Simulation summary

| Formula | Space group | System | Functional | Result |
|---|---|---|---|---|
| Ti₃NbO₈ | C2/m, No. 12 | ε_[100] = +1.2%, uniaxial | DFT (PBE) | d_max from Nb to its first coordination shell 2.027 Å; average lateral strain -0.447 % |
| AlCuCaLi | F4̄3m, No. 216 | - | WC | average DOS within approximately ±0.2 eV of the Fermi level 0.610 states/eV per atom; mean Fermi velocity ⟨vF⟩ 4.136 10⁵ m/s |
| ordered HgSe₀.₂₅Te₀.₇₅ | P3m1, No. 156 | - | r2SCAN meta-GGA | lowest zone-center optical phonon frequency (negative if imaginary) 16.51 cm-1 |
| ordered Si₀.₅Ge₀.₁₂₅Sn₀.₃₇₅ | Cm, No. 8 | (001)-plane biaxial strain: +2.4% | DFT-LDA | computed energy gap 0.00 eV |